DFT results

1. Si(100)-(2×1), with one Cl on each dimer atom, etch step (*Ge)SiCl3 + Cl2(g) → *GeCl + SiCl4(g) (Cl2 breaking the last Si-Ge back bond; once the site has reacted with 2 Cl2; Ge in place of two of the site's Si neighbours), 1.18 nm² cell: ωB97M-V//r²SCAN+rVV10 (remark: not checked against measurements; includes the strain of a crowded layer) reaction energy at infinite separation of both reactants and products -3.82 eV
2. the reaction HCO* → CO* + H* on N-terminated ε-TaN(10-11): r²SCAN+rVV10//rev-vdW-DF2 (remark: not checked against measurements) reaction energy with each species adsorbed separately 0.55 eV
3. a-Ta2O5 with a surface OH coverage of 4.7 per nm², reaction Hacac → acac* + H* (by O-H scission; Hacac = acetylacetone (enol)), 1.27 nm² cell: ωB97M-V//r²SCAN+rVV10 (remark: not checked against measurements; one patch of a glass that a learned potential made; the product is barely a minimum; the slab has a lower form) reaction energy to the adsorbed products, relative to the separated reactants -1.17 eV
4. Cl elimination from adsorbed cyclo[CH(SiCl2)CHCHCHCH] to adsorbed cyclo[CH(SiCl)CHCHCHCH] plus adsorbed Cl on the Si-terminated CoSi2(111) surface: RPBE//rev-vdW-DF2 (remark: not checked against measurements) reaction energy with each species adsorbed separately 0.01 eV
5. the reaction SiHN(CH3)2* → SiN(CH3)2* + H* on Si-terminated Mo5Si3(110): optB88-vdW//rev-vdW-DF2 (remark: not checked against measurements) reaction energy with each species adsorbed separately -0.38 eV
6. Ru(CH2CHCHCH2)(CO)2* fragmentation step giving Ru(CH2CHCHCH2)(CO)* + CO* on an Ru(0001) slab: optB88-vdW//rev-vdW-DF2 (remark: this method puts whole depositions too far uphill) reaction energy with each species adsorbed separately -0.34 eV
7. Cu2O(100) with 5.6 bridging OH/nm² (model of native copper oxide), reaction RuO4 → RuO3* + O*, 1.43 nm² cell: optB88-vdW//r²SCAN+rVV10 (remark: not checked against measurements; its electronic state is in doubt) reaction energy to the adsorbed products, relative to the separated reactants -0.64 eV
8. amorphous SiO2 of ordinary density, built by bond switching, reaction Si-O + NH3 → Si-NH2 + H-O of one molecule with one Si-O bond, lowest found in a search over such bonds: rev-vdW-DF2 on r²SCAN+rVV10 geometries (remark: the same calculation in r2SCAN+rVV10 missed its lab check on reaction energies; the glass is a bond-switching model) ΔrE relative to the infinitely separated molecule and glass, negative if exoergic -0.25 eV